Calculated properties

According to r²SCAN, NbN [Fm-3m] has a density of states within about 0.2 eV of the Fermi energy of 0.448 states/eV per atom.
According to TPSS, TaNbS4 [P-6m2, hexagonal] ((0001) in-plane biaxial strain of +1.6%) has a density of states within about 0.2 eV of the Fermi energy of 0.885 states/eV per atom.
At the LDA (VWN) level, ReSSe [R3m, rhombohedral] shows a density of states within about 0.2 eV of the Fermi energy of 0.679 states/eV per atom and a mean magnitude of the group velocity on the Fermi surface of 3.581 10⁵ m/s.
At the r2SCAN+rVV10 level, TlInTe3 [R3m, rhombohedral] shows a density of states within about 0.2 eV of the Fermi energy of 0.427 states/eV per atom.
According to GGA-PBEsol, AgPdSn [I4/mmm, tetragonal] (in the AgAuSn lattice) has a density of states within about 0.2 eV of the Fermi energy of 0.432 states/eV per atom.
At the GGA-PBEsol level, LiRuIn2 [Fm-3m, cubic] ((110) in-plane biaxial strain of +3%) shows a density of states within about 0.2 eV of the Fermi energy of 0.511 states/eV per atom, a mean magnitude of the group velocity on the Fermi surface of 6.237 10⁵ m/s, an energy difference ΔE with respect to the unstrained lattice of 17.60 meV/atom and a mean in-plane normal stress in the tension-positive convention of 5.348 GPa.
According to PBE+D3(BJ), ReAsF [P-6m2] has a density of states within about 0.2 eV of the Fermi energy of 0.705 states/eV per atom.
According to r²SCAN, MoReS3Se [P3m1] (+3% uniaxial strain along [1-100]) has a density of states within about 0.2 eV of the Fermi energy of 0.485 states/eV per atom.
According to GGA-PBE, SnSi3C2Ge2 [Cm] (+1% biaxial strain in the (010) plane, other dimensions held) has a density of states within about 0.2 eV of the Fermi energy of 0.257 states/eV per atom, an energy difference ΔE with respect to the unstrained lattice of 1.687 meV/atom and a mean in-plane normal stress in the tension-positive convention of 1.739 GPa.
According to LDA, Nb [Im-3m, cubic] has a density of states within about 0.2 eV of the Fermi energy of 1.437 states/eV per atom and a mean magnitude of the group velocity on the Fermi surface of 5.880 10⁵ m/s.
At the GGA-PBEsol level, Mg4As2Te [P4/mmm, tetragonal] (in the Mg4As2Se lattice) shows a density of states within about 0.2 eV of the Fermi energy of 0.472 states/eV per atom.
According to r²SCAN, AlIn [P4/mmm, tetragonal] has a density of states within about 0.2 eV of the Fermi energy of 0.403 states/eV per atom and a mean magnitude of the group velocity on the Fermi surface of 15.39 10⁵ m/s.
According to GGA-PBE, IrCoSi2 [P4/mmm, tetragonal] has a density of states within about 0.2 eV of the Fermi energy of 0.776 states/eV per atom, a mean magnitude of the group velocity on the Fermi surface of 3.100 10⁵ m/s, a modulus of rigidity (Hill average) of 48.49 GPa, a Young's modulus (Voigt–Reuss–Hill average) of 136.0 GPa, an elastic stiffness coefficient c11 of 255.1 GPa and an elastic stiffness coefficient c12 of 223.2 GPa.
According to AM05, fcc Ag has a density of states within about 0.2 eV of the Fermi energy of 0.262 states/eV per atom, a mean magnitude of the group velocity on the Fermi surface of 14.19 10⁵ m/s, a modulus of rigidity (Hill average) of 35.19 GPa, a Young's modulus (Voigt–Reuss–Hill average) of 95.79 GPa, an elastic stiffness coefficient c11 of 139.4 GPa and an elastic stiffness coefficient c12 of 102.5 GPa. Measurements on Ag (Fm-3m) find a shear modulus of 28 GPa (fcc), a Young's modulus of 75.8 GPa (fcc), a C11 of 120 GPa (fcc, single crystal, 298 K) and a C12 of 93 GPa (cubic, single crystal, 298 K, adiabatic).
According to GGA-PBE, SbAgSn2Al2 [P-6m2] (at 6 GPa) (remark: doubtful) has a density of states within about 0.2 eV of the Fermi energy of 0.340 states/eV per atom.
At the GGA-PBEsol level, Ta2CrV2N5 [P3m1, trigonal] (-0.5% [0001] uniaxial strain) shows a density of states within about 0.2 eV of the Fermi energy of 0.238 states/eV per atom, an energy difference ΔE with respect to the unstrained lattice of 0.653 meV/atom and a uniaxial tensile stress (negative in compression) of -4.234 GPa.
According to PBE+D3(BJ), MoVSe4 [P-6m2] has a density of states within about 0.2 eV of the Fermi energy of 0.248 states/eV per atom, a spin polarisation near the Fermi level of -31.53 % and a maximum spin magnetic moment on a single atom of 0.818 μB.
At the GGA-PBE level, IrCu3 [I4/mmm] (on the lattice of NiCu3) shows a density of states within about 0.2 eV of the Fermi energy of 0.708 states/eV per atom and a mean magnitude of the group velocity on the Fermi surface of 2.551 10⁵ m/s.
At the RPBE level, Ba2ZrTaO6 [P4/mmm, tetragonal] (+2% [100] uniaxial strain) shows a density of states within about 0.2 eV of the Fermi energy of 0.203 states/eV per atom.
At the revPBE level, VMoSe5 [I4mm, tetragonal] shows a density of states within about 0.2 eV of the Fermi energy of 0.711 states/eV per atom.
According to r²SCAN, GaAlSb2 [C2/m] (-2% biaxial strain in the (001) plane) (remark: doubtful: the k-mesh, or the interpolation on it, may be too coarse) has a density of states within about 0.2 eV of the Fermi energy of 0.323 states/eV per atom and a mean magnitude of the group velocity on the Fermi surface of 10.43 10⁵ m/s.
At the GGA-PBE level, ZrTi2MoN4 [R3m, rhombohedral] (at a pressure of 4.5 GPa) shows a density of states within about 0.2 eV of the Fermi energy of 0.454 states/eV per atom.
At the GGA-PBEsol level, LaLi [Pm-3m, cubic] shows a density of states within about 0.2 eV of the Fermi energy of 1.568 states/eV per atom, a mean magnitude of the group velocity on the Fermi surface of 3.624 10⁵ m/s, a modulus of rigidity (Hill average) of 10.51 GPa, a Young's modulus (Voigt–Reuss–Hill average) of 27.24 GPa, an elastic stiffness coefficient c11 of 25.18 GPa and an elastic stiffness coefficient c12 of 20.81 GPa.
According to GGA-PBEsol, CoMnO3 [R-3, rhombohedral] (remark: not the ground state) has a density of states within about 0.2 eV of the Fermi energy of 0.802 states/eV per atom, a spin polarisation near the Fermi level of -50.21 % and a maximum spin magnetic moment on a single atom of 2.746 μB.